Simulation summary

With r²SCAN, we obtain for a Ga atom (neighbours O at 1.82, 1.83, 1.83 and 1.90 Å; nearest metal Zn at 2.97 Å; 4.44 Å from the defect) at an O vacancy (charge +1; the missing O was bonded to 1 In and 3 Zn; nearest metals In at 1.6 Å, Zn at 1.9 Å, Zn at 2.3 Å, Zn at 2.4 Å and Ga at 3.6 Å) in amorphous InGaZnO4 (cooled at 270 K/ps) (remark: a learned potential made the glass; this form is never the stable one in HSE06) a s-orbital spin population in the atom's PAW sphere of 0.004 electrons, a p spin population ρ_p inside the atom's PAW sphere of 0.007 electrons and a net spin of d character in the atom's projector augmented-wave sphere of 0.001 electrons.